Q: What does r2SCAN0 give for Sn₃Br₂I₄ (P3̄m1, no. 164) (at 4 GPa)?
A: The theoretical band gap is 2.61 eV.

Q: What does BLYP give for TaRhCoZn (F4̄3m, no. 216)?
A: The theoretical band gap is 0.00 eV.

Task: estimate the DFT-HSE06 result for Hf₂VPb (P4/mmm, no. 123).
Answer: theoretical band gap 0.00 eV

Task: estimate the mBEEF result for InAl3P3As (P3m1) (on the lattice of GaAl3P3As).
Answer: theoretical band gap 1.91 eV

Task: estimate the mBEEF result for Ir₅Au (Cmmm, no. 65).
Answer: theoretical band gap 0.00 eV

Task: estimate the HISS result for ZrSnSSe₃ (Cm, no. 8) (-0.8% (100) biaxial strain) (remark: doubtful).
Answer: theoretical band gap 0.61 eV

Task: estimate the DFT-HSE06 result for V₃Co (Pm3̄n, no. 223) (+1% [110] uniaxial strain).
Answer: theoretical band gap 0.00 eV

Q: What does SOGGA give for GaAs₅ (Cc, no. 9) (at 6 GPa)?
A: The theoretical band gap is 0.00 eV.

Q: What does DFT-HSE06 give for gallium antimonate (GaSbO₄) (C2/m, no. 12)?
A: The theoretical band gap is 3.22 eV.

Experiment gives AgAlS2 (chalcopyrite, I-42d) a band gap of 3.13 eV.
Task: estimate the DFT (LDA) result for silver aluminum sulfide (AgAlS₂) (Aem2, no. 39).
Answer: theoretical band gap 0.79 eV

Task: estimate the optB88-vdW result for MoIrNi (P21/m).
Answer: theoretical band gap 0.00 eV

Q: What does TASK give for β-Ge3N4 (P63/m)?
A: The theoretical band gap is 3.52 eV.